Computed values

clean W(110), reaction Hf(MeCp)2Me(OMe) → C14H19HfO* + H* (by C-H scission; Hf(MeCp)2Me(OMe) = methoxo(methyl)bis(methylcyclopentadienyl)hafnium) at a full inhibitor layer of trimethoxy(propyl)silane (bound by Si(nPr)(OMe)3 → SiC5H13O2* + CH2O* + ½ H2; 2.0 per nm²), 10 Pa gas pressure, 1.48 nm² cell; transition-state theory on rev-vdW-DF2//r2SCAN+rVV10 (remark: not checked against measurements; the reference layer relaxed to a lower form; with estimated vibrations); Arrhenius activation energy of the surface reaction starting from the adsorbed state at 250 °C: 1.78 eV; decadic logarithm of the rate coefficient in s⁻¹ for reaction out of the adsorbed state at 250 °C: -6.5; log10 γ (γ = reaction probability per collision) at 250 °C: -16.6
amorphous SiO2 with 4.1 OH/nm², reaction O-H* + MoO2Cl2 → O-MoO2Cl* + HCl at a full inhibitor layer of HCOOH (bound by HCOOH + OH* → CHO2* + H2O; 4.1 per nm²), less one molecule per cell,, 10 Pa gas pressure, 1.45 nm² cell; transition-state theory on r2SCAN+rVV10 (remark: not checked against measurements; one patch of a glass that a learned potential made; the slab has a lower form; with estimated vibrations); Arrhenius activation energy of the surface reaction starting from the adsorbed state at 400 °C: 1.22 eV; log10 of the frequency factor for reaction of the adsorbed molecule in s⁻¹ at 400 °C: 13.2; decadic logarithm of the rate coefficient in s⁻¹ for reaction out of the adsorbed state at 400 °C: 4.1; log10 k_r (reverse reaction, k_r in s⁻¹) at 400 °C: 9.7; Arrhenius activation energy for product desorption into the gas phase at 400 °C: 0.42 eV; log10 of the pre-exponential of the product desorption step in s⁻¹ at 400 °C: 15.7
bare Ru(0001), reaction HfCp(NMe2)3 → C11H22HfN3* + H* (by C-H scission; HfCp(NMe2)3 = (cyclopentadienyl)tris(dimethylamido)hafnium) at a full inhibitor layer of bis(dimethylamino)dimethylsilane (bound by SiMe2(NMe2)2 → SiC6H17N2* + ½ H2; 1.9 per nm²), less one molecule per cell,, 1.57 nm² cell, gas at 10 Pa; transition-state theory on optB88-vdW//r2SCAN+rVV10 (remark: not checked against measurements; with estimated vibrations); Arrhenius activation energy of the surface reaction starting from the adsorbed state at 250 °C: 0.47 eV; decadic logarithm of the rate coefficient in s⁻¹ for reaction out of the adsorbed state at 250 °C: 8.6; log10 k_r (reverse reaction, k_r in s⁻¹) at 250 °C: 5.5; log10 γ (γ = reaction probability per collision) at 250 °C: -0.1
bare Cu(111), reaction AlMe3 → AlMe2* + Me* (AlMe3 = trimethylaluminium) at a full inhibitor layer of acetic acid (bound by AcOH → C2H3O2* + ½ H2; 6.7 per nm²), less one molecule per cell,, 1.48 nm² cell, gas at 10 Pa; transition-state theory on optB88-vdW//r2SCAN+rVV10 (remark: not checked against measurements; from a constrained structure, not a true saddle; the inhibitors move aside, over an unknown barrier; the true top may be higher; with estimated vibrations); Arrhenius activation energy of the surface reaction starting from the adsorbed state at 250 °C: 0.88 eV; decadic logarithm of the rate coefficient in s⁻¹ for reaction out of the adsorbed state at 250 °C: 4.6; log10 k_r (reverse reaction, k_r in s⁻¹) at 250 °C: -4.2; log10 γ (γ = reaction probability per collision) at 250 °C: -3.1
amorphous Al2O3 with 7.2 OH/nm², reaction [C3H4F3S]* + MoCl5 → Cl* + [C3H4F3S]MoCl4 at a full inhibitor layer of CF3C2H4SH (bound by CF3C2H4SH + OH* → C3H4SF3* + H2O; 2.7 per nm²), less one molecule per cell,, 10 Pa gas pressure, 1.11 nm² cell; transition-state theory on optB88-vdW//r2SCAN+rVV10 (remark: not checked against measurements; from a constrained structure, not a true saddle; one patch of a glass that a learned potential made; the products lie above the transition state; the slab has a lower form; with estimated vibrations); Arrhenius activation energy of the surface reaction starting from the adsorbed state at 400 °C: 0.58 eV; decadic logarithm of the rate coefficient in s⁻¹ for reaction out of the adsorbed state at 400 °C: 8.8; log10 γ (γ = reaction probability per collision) at 400 °C: 0.0
amorphous HfO2 with 6.7 OH per nm², reaction O-H* + Hf(MeCp)2Me(OMe) → O-Hf(MeCp)2Me* + MeOH (Hf(MeCp)2Me(OMe) = methoxo(methyl)bis(methylcyclopentadienyl)hafnium) at a full inhibitor layer of aniline (bound by aniline + OH* → C6H6N* + H2O; 4.2 per nm²), less one molecule per cell,, 1.19 nm² cell, gas at 10 Pa; transition-state theory on optB88-vdW//r2SCAN+rVV10 (remark: not checked against measurements; a surface atom is drawn up, over an unknown barrier; an unconfirmed saddle; one patch of a glass that a learned potential made; with estimated vibrations); Arrhenius activation energy of the surface reaction starting from the adsorbed state at 250 °C: 1.97 eV; decadic logarithm of the rate coefficient in s⁻¹ for reaction out of the adsorbed state at 250 °C: -8.1; log10 k_r (reverse reaction, k_r in s⁻¹) at 250 °C: 6.6; log10 γ (γ = reaction probability per collision) at 250 °C: -17.1
pristine (100) surface of TiN, reaction EtOH → C2H5O* + H* (by C-H scission, on the surface's metal atoms; EtOH = ethanol), 10 Pa gas pressure, 1.16 nm² cell; transition-state theory on optB88-vdW//r2SCAN+rVV10 (remark: r2SCAN+rVV10 missed its lab check on sticking probabilities; with estimated vibrations); Arrhenius activation energy of the surface reaction starting from the adsorbed state at 250 °C: 1.64 eV; decadic logarithm of the rate coefficient in s⁻¹ for reaction out of the adsorbed state at 250 °C: -3.2; log10 k_r (reverse reaction, k_r in s⁻¹) at 250 °C: 2.2; log10 γ (γ = reaction probability per collision) at 250 °C: -12.6
a-Si3N4 slab terminated by NH2 (4.3 nm⁻²) and NH (4.3 nm⁻²), reaction N-H* + ZrCp(NMe2)3 → N-Zr(C5H5)(NMe2)2* + HNMe2 (ZrCp(NMe2)3 = (cyclopentadienyl)tris(dimethylamido)zirconium), 10 Pa gas pressure, 1.16 nm² cell; transition-state theory on r2SCAN+rVV10 (remark: this method missed its lab check on sticking probabilities; its edge-sharing tetrahedra may be unusually reactive; one patch of a glass that a learned potential made; the slab has a lower form); Arrhenius activation energy of the surface reaction starting from the adsorbed state at 250 °C: 0.41 eV; log10 of the frequency factor for reaction of the adsorbed molecule in s⁻¹ at 250 °C: 10.9; decadic logarithm of the rate coefficient in s⁻¹ for reaction out of the adsorbed state at 250 °C: 6.9; log10 k_r (reverse reaction, k_r in s⁻¹) at 250 °C: 10.0; log10 γ (γ = reaction probability per collision) at 250 °C: -2.6